Computed values

Within HSEsol, a (100)-oriented intermetallic Pd3Ag4 surface (Immm) (5.6 Å thick film) (remark: doubtful: it includes the strain energy of another functional's geometry) is found to have a surface energy of 1.4 J/m2.
Within HSE03, a neutral Sn vacancy defect (next to 4 Ge) in SnGe4Si (Pm) (periodic cell with 24 atoms) is found to have a density of states within about 0.4 eV of the Fermi level of 0.133 states/eV per atom.